Simulation summary

Crystal	Symmetry	System	Method	Mixing energy [meV/atom]	Interaction parameter [eV per shared site]	Density [g/cm³]	Volume above Vegard's law [%]
LaSc0.5Rh0.5O3	Pnma	configurationally random alloy	r²SCAN	-3.9	-0.077	6.73	-0.4